Ba2LaFe3O9 [P-3m1], (10-11) surface, ending in half a plane of FeO2 over O, from the bulk band edges | HSE06 hybrid DFT | ionization energy 5.20 eV
ordered Ga$_{0.75}$Al$_{0.25}$N(0 1 1) [No. 6], top layer Ga$_{2}$N$_{2}$, then GaAlN$_{2}$, from the bulk band edges | HSE06 hybrid DFT | ionization energy 6.42 eV
wurtzite AlN, (V$_{Al}$–Ca$_{Al}$) defect complex | PBE0 (remark: Ca_Al–v_Al(+1) can rearrange into a lower defect; the host may rearrange around Ca_Al–v_Al(+1); the host may rearrange around Ca_Al–v_Al(0); Ca_Al–v_Al can rearrange into a lower defect) | transition level above valence band (+1/0) 1.75 eV
BaZn$_{2}$V$_{2}$O$_{8}$(0001) [No. 147], top layer O, then Zn, from the bulk band edges | HSE06 hybrid DFT | ionization energy 9.72 eV
YRh$_{3}$O$_{6}$(0 0 1) [No. 65], top layer YRhO$_{4}$, then Rh$_{2}$O$_{2}$ | r2SCAN meta-GGA | work function 3.75 eV
Sc0.5Hf0.5CoGe [Pnma], random alloy | r2SCAN meta-GGA | formation energy -0.65 eV/atom
KNa$_{2}$O(OH) [No. 107], K$_{i}$ defect | HSE06 hybrid DFT | transition level above valence band (+1/0) 3.80 eV | transition level below conduction band (+1/0) 0.04 eV
BaAg2O2 [I41/amd], (101) surface, ending in half a plane of Ag over BaO, from the bulk band edges | r2SCAN meta-GGA | electron affinity 1.74 eV
luzonite-type In$_{0.25}$Ga$_{0.75}$As(2 1 0), top layer In (out of InGa), then As, half a layer of Ga and As, from the bulk band edges | HSE06 hybrid DFT | ionization energy 4.71 eV
β-Ga$_{2}$O$_{3}$, diffusion of interstitial Ge, 4+ charge state | HSE06 hybrid DFT (remark: In r2SCAN a form with the displaced host atom further from the guest, or the host further rearranged, lies up to 0.1 eV below the lowest compact form; r2SCAN's value in the smaller cell, where this and the later corrections are taken, differs from the larger cell's by 0.27 eV; this method missed its lab check) | migration barrier (along [0 0 1]) 0.88 eV
Ni$_{2}$ZrSb(10$\bar{1}$2) [No. 194], top layer Ni, then NiZr | r2SCAN meta-GGA | work function 3.92 eV
SnNb$_{2}$O$_{6}$ [No. 15], O vacancy migration, ion charge: -2, path: the easiest | r2SCAN on a learned potential's paths | migration barrier 0.85 eV
Ag4P2S7 [C2/c], Li on Ag's site, site 8f at 0.24 0.21 0.66, in the growth that favours it most | r2SCAN with HSE06 band edges | formation energy with Fermi level at valence band top (charge 0) 0.07 eV | formation energy with Fermi level at valence band top (charge -1) 2.56 eV | formation energy with Fermi level at valence band top (charge -2) 4.45 eV
SrBeF$_{4}$(0 1 0) [No. 14], top layer SrF, then F, from the bulk band edges | r2SCAN meta-GGA | electron affinity -0.73 eV
ilmenite-type CuVO3 [R-3], Cl on O's site | r2SCAN with HSE06 band edges (remark: further charges may be stable) | unpaired electrons (charge +1) 0.00 | unpaired electrons (charge 0) 1
ordered Mg$_{0.5}$Cd$_{0.5}$Te(0 1 0) [No. 26], top layer MgTe, then CdTe | r2SCAN+rVV10 | filled surface states above valence top 0.10 eV | tensile surface stress averaged over directions 0.2 N/m
CdGeAsP [No. 9], Sb$_{Ge}$ defect, in the growth limit that most favours this defect | r2SCAN with HSE06 band edges | formation energy with Fermi level in mid gap 0.82 eV
BaMg$_{4}$Si$_{3}$(1 0 0) [No. 123], top layer Mg$_{2}$Si$_{2}$, then BaMg$_{2}$Si | r2SCAN meta-GGA | work function 4.11 eV
NdCuS$_{2}$ [No. 14], Nd$_{i}$ defect | r2SCAN with HSE06 band edges (remark: further charges may be stable) | emission width at 300 K (hole capture at charge +2) 0.24 eV
6H-perovskite Ba$_{3}$InRu$_{2}$O$_{9}$ | r2SCAN meta-GGA | formation energy -2.16 eV/atom
MnMoTeO$_{6}$ [No. 18] | r2SCAN+U+rVV10 | net magnetic moment 0.00 μB/atom
Bi$_{6}$SeO$_{12}$ [No. 148], Sn$_{Bi}$ defect, host decomposition products as atomic reservoirs | r2SCAN with HSE06 band edges | formation energy with Fermi level in mid gap 1.37 eV
Ca$_{2}$SCl$_{2}$ [No. 166] | r2SCAN+rVV10 | exfoliation energy 10.8 meV/Å² | exfoliation energy 30 meV/atom | exfoliation energy from a better stacking 11.6 meV/Å² | layer ionisation energy 7.39 eV
C$_{20}$H$_{10}$BF$_{2}$N$_{3}$S$_{4}$ [No. 2], V$_{F}$ defect, Wyckoff position 2i (0.4, 0.78, 0.13) | DD-RSH-CAM (remark: further charges may be stable) | transition level above valence band (+1/0) 1.08 eV | transition level below conduction band (+1/0) 2.41 eV